First-principles data

YOF (Pbca), temperature: 300 | r2SCAN | lattice thermal conductivity in its best direction at 300 K by the Boltzmann equation in r2SCAN 6.73 W/(m K) | mean lattice thermal conductivity with one isotope of each element at 300 K by the Boltzmann equation in r2SCAN 5.62 W/(m K) | share of the heat-carrying phonons' scattering that is by four-phonon collisions at 300 K by the Boltzmann equation in r2SCAN 5.4 % | free path beyond which half of the heat is carried at 300 K by the Boltzmann equation in r2SCAN 19.8 nm | lattice thermal conductivity along a at 300 K by the Boltzmann equation in r2SCAN 4.10 W/(m K) | lattice thermal conductivity along b at 300 K by the Boltzmann equation in r2SCAN 6.00 W/(m K)